DFT results

8-formula-unit SrZrO$_3$ perovskite supercell with 2 Hf substituted for Zr, one quasi-random cell, stress-free / r²SCAN+rVV10 (remark: not checked against measurements) / E$_{form}$ from 0.75 perovskite-type SrZrO$_3$ and 0.25 perovskite-type SrHfO$_3$: 1.3 meV per formula unit